Computed values

formula & functional & remark & result \\
\hline
pseudomorphic Pt on Pd(110) & PBEsol & the same calculation in r2SCAN+rVV10 missed its lab check on wetting; the program warned about an electronic state & per-atom atomization energy of the first adsorbed monolayer, to free atoms and the bare substrate 6.21 eV \\
Co grown pseudomorphically on clean TiN(111) with Ti termination & r2SCAN+rVV10 & this method missed its lab check on wetting; the slab's magnetism may be an artefact & per-atom atomization energy of the first adsorbed monolayer, to free atoms and the bare substrate 4.74 eV \\
pseudomorphic V/Co(0001) & PBEsol & the same calculation in r2SCAN+rVV10 missed its lab check on wetting; the program warned about an electronic state & per-atom atomization energy of the first adsorbed monolayer, to free atoms and the bare substrate 5.63 eV \\
V grown pseudomorphically on the clean (100) surface of cubic TaN & PBEsol & the same calculation in r2SCAN+rVV10 missed its lab check on wetting; the program warned about an electronic state; depends on the slab's thickness, as the crystal is unstable; a soft, vacancy-free slab, unlike the real crystal; the slab's layers can slide, which moves energies by 0.2 eV & per-atom atomization energy of the first adsorbed monolayer, to free atoms and the bare substrate 5.32 eV \\
pseudomorphic Pt on TiN(111), with a full layer of O in the places of the next N & rev-vdW-DF2 & the same calculation in r2SCAN+rVV10 missed its lab check on wetting; the program warned about an electronic state; an idealized termination & per-atom atomization energy of the first adsorbed monolayer, to free atoms and the bare substrate 4.08 eV \\
pseudomorphic V on monolayer h-BN & PBEsol & the same calculation in r2SCAN+rVV10 missed its lab check on wetting; the program warned about an electronic state & per-atom atomization energy of the first adsorbed monolayer, to free atoms and the bare substrate 4.69 eV \\
pseudomorphic Cu on W(110) & r2SCAN+rVV10 in VASP & this method missed its lab check on wetting & per-atom atomization energy of the first adsorbed monolayer, to free atoms and the bare substrate 4.38 eV; E_buried − E_overlayer per film atom, for the first monolayer under the top substrate layer 1.43 eV \\
pseudomorphic Nb/Pd(110) & PBEsol & the same calculation in r2SCAN+rVV10 missed its lab check on wetting; the program warned about an electronic state & per-atom atomization energy of the first adsorbed monolayer, to free atoms and the bare substrate 7.88 eV \\
pseudomorphic Pd/Ag(111) & r2SCAN+rVV10 & this method missed its lab check on wetting & per-atom atomization energy of the first adsorbed monolayer, to free atoms and the bare substrate 4.26 eV; E_buried − E_overlayer per film atom, for the first monolayer under the top substrate layer -0.32 eV \\
pseudomorphic Pt/Os(0001) & PBEsol & the same calculation in r2SCAN+rVV10 missed its lab check on wetting; the program warned about an electronic state & per-atom atomization energy of the first adsorbed monolayer, to free atoms and the bare substrate 7.08 eV \\